formula & space group & case & theory & remark & EA [eV] \\
\hline
monoclinic Mo3S5Se & Cm & atomically thin sheet, 2-layer & LDA & doubtful & 4.44 \\
BiSbSe3 & R3m & sheet, 1 layer & LDA & - & 5.29 \\
Ge5SiAsP5 & - & atomically thin sheet & PBE & doubtful & 4.17 \\
orthorhombic AlGa2As3 (010) surface & Imm2 & 6.0 Å thick & HSE06@PBE & - & 4.77 \\
monoclinic ordered Ge0.4Si0.6 (001) surface & C2/m & H-terminated 10.6 Å slab & HSE06@PBE & - & 3.34 \\
trigonal ordered In0.5Al0.5P0.5Sb0.5 (11-20) surface & P3m1 & 6.5 Å thick & HSEsol & - & 4.23 \\
FePS3 & - & atomically thin sheet & AM05 & - & 4.54 \\
orthorhombic ordered Zr0.5Ti0.5O2 (010) surface & P21212 & 5.1 Å thick & r2SCAN & - & 3.71 \\